Simulation summary

Task: estimate the LDA result for Rh3W2Zn (P4/mmm).
Answer: formation enthalpy -0.3 eV per atom

Q: What does r2SCAN give for ordered Hg0.25Mg0.75Se0.25Te0.75 (P3m1)?
A: The formation enthalpy is -0.9 eV per atom.